First-principles data

Compound, Case, Theory, Remark, Result
gaseous SiH(NiPr2), name: (diisopropylamido)hydridosilicon, B2GP-PLYP-D3(BJ)//ωB97X-D3(BJ), not checked against measurements, vertical ionization potential 8.07 eV; adiabatic ionization energy (AIE) 7.58 eV
gaseous Ph, name: phenyl radical, r²SCAN-D4//ωB97X-D3(BJ), not checked against measurements, vertical ionization potential 9.12 eV; vertical EA 0.41 eV; vertical photodetachment energy of the anion 1.21 eV